DFT results

Sr₂RbIO₆ (P2₁/c) by r²SCAN => number of 4p electrons per rubidium atom in filled states 5.9, centroid of the occupied Rb 4p PDOS (E_VBM = 0) -9.25 eV, number of 5p electrons per iodine atom in filled states 1.4, centroid of the occupied I 5p PDOS (E_VBM = 0) -5.50 eV, number of 2p electrons per oxygen atom in filled states 5.1, centroid of the occupied O 2p PDOS (E_VBM = 0) -1.83 eV
SnGaAu₄Mg₂ (R3̄m) by r²SCAN => number of 5s electrons per tin atom in filled states 1.8, band center ε_5s − EF of occupied Sn states -7.48 eV, number of 5p electrons per tin atom in filled states 3.3, band center ε_5p − EF of occupied Sn states -3.91 eV